Computed values

1. Ca(PF6)2 (space group P-4m2): r2SCAN meta-GGA n (E ⊥ c) 1.365, refractive index for light polarized along the c axis 1.361
2. Ba₂MgAsP (space group Cmc2₁): r2SCAN meta-GGA refractive index for polarisation parallel to the a-axis 2.806, refractive index for light polarized along the b axis 2.729, refractive index for light polarized along the c axis 2.829
3. LaY₂ScSe₆ (space group R3): r²SCAN and r²SCAN+rVV10 n (E ⊥ c) 2.608, refractive index for light polarized along the c axis 2.603
4. ScGeSbO6 (space group P42nm): r2SCAN meta-GGA n (E ⊥ c) 2.013, refractive index for light polarized along the c axis 2.121
5. 4H-tin diselenide (space group P6₃mc): r²SCAN and r²SCAN+rVV10 n (E ⊥ c) 3.151, refractive index for light polarized along the c axis 2.756 [experiment: SnSe2 (P-3m1): refractive index 3.26 (in the basal plane), refractive index 2.88 (along c)]
6. TaSb₃O₈ (space group Pc): r2SCAN meta-GGA RI for light linearly polarised in the direction θ = 87° (from z), φ = 180° (from x) 2.163, RI for light linearly polarised in the direction θ = 3° (from z), φ = 0° (from x) 2.269, refractive index for light polarized along the b axis 2.291
7. Ba₂YInSe₅ (space group Cmc2₁): r2SCAN meta-GGA refractive index for polarisation parallel to the a-axis 2.520, refractive index for light polarized along the b axis 2.429, refractive index for light polarized along the c axis 2.459
8. C₆H₄Cu₂N₂S₂ (space group Ama2): r2SCAN meta-GGA refractive index for polarisation parallel to the a-axis 1.887, refractive index for light polarized along the b axis 1.932, refractive index for light polarized along the c axis 2.440